{"compound": "amorphous InGaZnO₄ surface with OH at an areal density of 6.9 nm⁻²", "system": "surface Zn atom (bonded to 3 O, and to F of the adsorbate; 1.2 Å below the adsorbate-free surface's top heavy atom) beside reacted MoF6 (turned into F6MoO (with O from the slab, on In and Zn)), coverage 0.86 per nm²", "method": "r2SCAN on r2SCAN+rVV10 geometries", "remark": "one small patch, and a learned potential made the glass; the surface is metastable, as it has a lower form; other products may be lower", "ground-state Bader charge of Zn [e]": 1.34, "q_Bader(Zn) with the core hole (hole charge included) [e]": 1.94}